According to r2SCAN, monoclinic Li5AgS3 in C2/c, #15 has a mean Bader charge (Li) of 0.88 e, a mean Bader charge (Ag) of 0.24 e and a mean Bader charge (S) of -1.55 e.

At the r2SCAN+rVV10 level, Ba2AuSb2 in C2/m shows a mean Bader charge (Ba) of 1.30 e, a mean Bader charge (Au) of -0.82 e and a mean Bader charge (Sb) of -0.89 e.

At the r2SCAN level, tetragonal Zr4CuSi in P4/mcc, #124 shows a mean Bader charge (Zr) of 0.75 e, a mean Bader charge (Cu) of -1.36 e and a mean Bader charge (Si) of -1.66 e.

According to r2SCAN, rhombohedral Ti2Ru3As2 in R3m, #160 has a mean Bader charge (Ti) of 1.43 e, a mean Bader charge (Ru) of -0.67 e and a mean Bader charge (As) of -0.42 e.

According to r2SCAN+rVV10, monoclinic C3H16N6O2S3 in C2/c, #15 has a mean Bader charge (C) of 1.00 e, a mean Bader charge (H) of 0.50 e, a mean Bader charge (O) of -1.23 e, a mean Bader charge (N) of -1.31 e and a mean Bader charge (S) of -0.24 e.

According to r2SCAN, In5GaF8 in I-4 has a mean Bader charge (In) of 0.88 e, a mean Bader charge (Ga) of 2.11 e and a mean Bader charge (F) of -0.81 e.

At the r2SCAN level, Ca4Cu3Si in Pmm2 shows a mean Bader charge (Ca) of 1.31 e, a mean Bader charge (Cu) of -1.26 e and a mean Bader charge (Si) of -1.47 e.

According to r2SCAN+rVV10, FrTlO in C2/m has a mean Bader charge (Fr) of 0.77 e, a mean Bader charge (Tl) of 0.47 e and a mean Bader charge (O) of -1.25 e.

According to r2SCAN, La6YRh4 in P1 has a mean Bader charge (La) of 1.03 e, a mean Bader charge (Y) of 1.23 e and a mean Bader charge (Rh) of -1.85 e.

According to r2SCAN, SrLaRh2In4 in Amm2 has a mean Bader charge (Sr) of 1.31 e, a mean Bader charge (La) of 1.39 e, a mean Bader charge (Rh) of -1.18 e and a mean Bader charge (In) of -0.09 e.

At the r2SCAN+rVV10 level, rhombohedral K2PbGeBr6 in R3, #146 shows a mean Bader charge (K) of 0.86 e, a mean Bader charge (Pb) of 1.19 e, a mean Bader charge (Ge) of 1.03 e and a mean Bader charge (Br) of -0.66 e.

At the r2SCAN level, tetragonal MgHf2Ag in P4mm, #99 shows a mean Bader charge (Mg) of 1.40 e and a mean Bader charge (Ag) of -1.48 e.

At the r2SCAN level, tetragonal BaIr2In2 in I4/mmm, #139 shows a mean Bader charge (Ba) of 1.30 e, a mean Bader charge (Ir) of -1.13 e and a mean Bader charge (In) of 0.48 e.

At the r2SCAN+rVV10 level, orthorhombic Sm8CrTe13Cl in Cmc21, #36 shows a mean Bader charge (Sm) of 1.74 e, a mean Bader charge (Cr) of 1.05 e, a mean Bader charge (Te) of -1.09 e and a mean Bader charge (Cl) of -0.80 e.

According to r2SCAN, hexagonal Laves phase TbOs2 has a mean Bader charge (Tb) of 1.54 e and a mean Bader charge (Os) of -0.77 e.

At the r2SCAN level, orthorhombic W5RuIr6 in Immm, #71 shows a mean Bader charge (W) of 0.97 e, a mean Bader charge (Ru) of 0.01 e and a mean Bader charge (Ir) of -0.81 e.

According to r2SCAN, beta′-lithium zirconium phosphate has a mean Bader charge (Li) of 0.91 e, a mean Bader charge (Zr) of 2.82 e, a mean Bader charge (P) of 3.91 e and a mean Bader charge (O) of -1.52 e.

According to r2SCAN, Sc2Pd6Al in R-3m has a mean Bader charge (Sc) of 1.71 e, a mean Bader charge (Pd) of -0.91 e and a mean Bader charge (Al) of 2.02 e.

At the r2SCAN level, LiSr2AlSi2 in Ibam shows a mean Bader charge (Li) of 0.84 e, a mean Bader charge (Sr) of 1.32 e, a mean Bader charge (Al) of 1.51 e and a mean Bader charge (Si) of -2.50 e.

According to r2SCAN, TiAuZn2 in F-43m has a mean Bader charge (Ti) of 1.41 e, a mean Bader charge (Au) of -1.39 e and a mean Bader charge (Zn) of -0.01 e.

At the r2SCAN level, monoclinic Ca4Ni2Zn3 in C2/m, #12 shows a mean Bader charge (Ca) of 1.22 e, a mean Bader charge (Ni) of -1.15 e and a mean Bader charge (Zn) of -0.86 e.

According to r2SCAN+U, FrV(PO4)2 in C2/m has a mean Bader charge (Fr) of 0.94 e, a mean Bader charge (V) of 2.50 e, a mean Bader charge (P) of 3.88 e and a mean Bader charge (O) of -1.40 e.

According to r2SCAN, tetragonal Ni5Ga2Si in I4/mmm, #139 has a mean Bader charge (Ni) of -0.19 e, a mean Bader charge (Ga) of 0.29 e and a mean Bader charge (Si) of 0.38 e.

According to r2SCAN+rVV10, monoclinic SbAsO4 in P21/m, #11 has a mean Bader charge (Sb) of 2.13 e, a mean Bader charge (As) of 2.85 e and a mean Bader charge (O) of -1.24 e.